We ran RPBE on a (0 0 1)-oriented fcc Yb surface (space group Fm3̄m, cubic) (5.4 Å thin film) (remark: doubtful: it includes the strain energy of another functional's geometry) and found that its surface formation energy is 0.5 J m-2.
We ran PBE+D3 on the (11-20) surface of Ga2AlP2Sb (space group P3m1) (6.0 Å film) (remark: doubtful: it includes the strain energy of another functional's geometry) and found that its surface formation energy is 0.8 J m-2.
We ran r2SCAN meta-GGA on a (1 1 0)-oriented half-Heusler ScNiSb surface (10.7 Å thin film) and found that its surface formation energy is 1.5 J m-2.
When the (111) surface of Pd (space group Fm-3m) (6.7 Å film) is calculated with DFT (PBEsol), the surface formation energy is 1.7 J m-2. As measured, Pd (fcc, Fm-3m) has a mean surface energy of 2.1 J/m².
When a (112̄0)-oriented HgZnSSe surface (space group P3m1, trigonal) (10.1 Å thin film) is calculated with RPBE (remark: doubtful: it includes the strain energy of another functional's geometry), the surface formation energy is 0.0 J m-2.
We ran rSCAN on the (010) surface of Ge5S2Te3 (space group Cm) (8.0 Å film) (remark: doubtful: it includes the strain energy of another functional's geometry) and found that its surface formation energy is 0.2 J m-2.
When a (0 1 0)-oriented SnGeS₂ surface (space group Cm, monoclinic) (7.9 Å thin film) is calculated with DFT-LDA (remark: doubtful: it includes the strain energy of another functional's geometry), the surface formation energy is 0.4 J m-2.
When a (1 1 0)-oriented RuCoAl₂ surface (space group Fm3̄m, cubic) (8.2 Å thin film) is calculated with DFT (PBEsol), the surface formation energy is 2.6 J m-2.
When a (0 1 0)-oriented PbSO₃ surface (space group P2₁/m, monoclinic) (5.3 Å thin film) is calculated with DFT (PBE) (remark: doubtful: it includes the strain energy of another functional's geometry), the surface formation energy is 0.3 J m-2.
When a (1 0 0)-oriented CsRbO₂ surface (space group Imm2, orthorhombic) (4.2 Å thin film) is calculated with SevenNet-0 (machine-learned potential), the surface formation energy is 0.2 J m-2.
We ran AM05 on a (112̄0)-oriented InAl₂N₂P surface (space group P3m1, trigonal) (3.5 Å thin film) (remark: doubtful: it includes the strain energy of another functional's geometry) and found that its surface formation energy is 0.8 J m-2.
We ran DFT (PBEsol) on a (1 1 0)-oriented Mg₂CdZnO₄ surface (space group P4mm, tetragonal) (4.4 Å thin film) and found that its surface formation energy is 0.7 J m-2.